At the r2SCAN+U level, MoO₉Sr₃Ti₂ in C2/m shows an energy of formation of -3.18 eV/atom.

At the r²SCAN level, Al₂ScZn in P4/mmm shows an energy of formation of -0.45 eV/atom.

According to r²SCAN, CrNa₃Np₂S₆ in C2/m has an energy of formation of -1.65 eV/atom.

According to r²SCAN, BaBe₂CdCl₈ in R-3 has an energy of formation of -1.89 eV/atom.

At the r2SCAN+rVV10 level, C₃₂H₃₂N₂O₄S₄ in P-1 shows an energy of formation of -0.13 eV/atom.

According to r²SCAN, CdO₈Ra₃Si₂ in P-3m1 has an energy of formation of -2.89 eV/atom.

According to r²SCAN, Li₂NbSe₄Ta in P-6m2 has an energy of formation of -1.20 eV/atom.

According to r2SCAN+rVV10, Rb3Np2PuSe6 in C2/m has an energy of formation of -1.81 eV/atom.